Crystal  Space group  Case  Theory  Remark  Result
fluorine interstitial defect in amorphous In-Ga-Zn oxide of metal composition In:Ga:Zn = 1:3:2  -  at a site where it rests at charge -1 as a fluoride ion, with F bonded to Ga at 1.97 Å, Ga at 2.20 Å, Fermi level at the conduction band minimum, against ½F2  HSE06  a learned potential made the glass; not checked against measurements; one site in one model  formation energy (charge -1) -3.16 eV
zinc-blende InP  F-43m  N on P's site next to a vacancy of In, charge -2, spin 1/2, about Cs symmetry, nucleus: In with 4 P at 2.53 to 2.60 Å, 6.37 Å from the atom with the most spin, mean of 2 alike  r2SCAN on HSE06 geometries  the isotropic part lacks core polarization; in a test radical the isotropic part was over 25% off the all-electron value  isotropic ¹¹⁵In hyperfine coupling a 40.1 MHz; axial ¹¹⁵In hyperfine coupling b (A∥ = a + 2b) 4.40 MHz